{"formula": "AlN", "case": "Al vacancy, charge -2, spin 1/2, about Cs symmetry, nucleus: Al with 4 N at 1.88 to 1.90 Å, 4.62 Å from the atom with the most spin, mean of 2 alike", "xc": "r²SCAN on HSE06 geometries", "remark": "the isotropic part lacks core polarization", "²⁷Al isotropic hyperfine coupling constant [MHz]": 0.99, "b(²⁷Al) = (A_∥ − A_iso)/2 [MHz]": 1.14}
{"formula": "sapphire (Al2O3)", "case": "complex formed by C substituting for Al and interstitial H, charge -1, spin 1/2, about C1 symmetry, nucleus: Al with 6 O at 1.84 to 2.13 Å, 3.08 Å from the atom with the most spin", "xc": "r²SCAN on HSE06 geometries", "remark": "this charge is never the stable one; the isotropic part lacks core polarization", "²⁷Al isotropic hyperfine coupling constant [MHz]": 12.5, "b(²⁷Al) = (A_∥ − A_iso)/2 [MHz]": 1.42}
{"formula": "InGaZnO4", "sg": "P2/m", "case": "complex formed by Al substituting for Ga and a Zn vacancy, Ga and Zn ordered in rows, charge -1, spin 1/2, about C1 symmetry, nucleus: Al with 5 O at 1.81 to 1.99 Å, part of the defect, 3.98 Å from the atom with the most spin", "xc": "r²SCAN on HSE06 geometries", "remark": "this charge is never the stable one; the isotropic part lacks core polarization", "²⁷Al isotropic hyperfine coupling constant [MHz]": -0.30, "b(²⁷Al) = (A_∥ − A_iso)/2 [MHz]": 0.23}
{"formula": "Si", "case": "complex formed by Al on a lattice site and Pt on a lattice site, charge 0, spin 1/2, about C1 symmetry, nucleus: Al with 3 Si at 2.43 to 2.45 Å and 1 Pt at 2.44 Å, part of the defect, 3.86 Å from the atom with the most spin", "xc": "PBEsol on HSE06 geometries", "remark": "the isotropic part lacks core polarization", "²⁷Al isotropic hyperfine coupling constant [MHz]": -6.54, "b(²⁷Al) = (A_∥ − A_iso)/2 [MHz]": -0.90}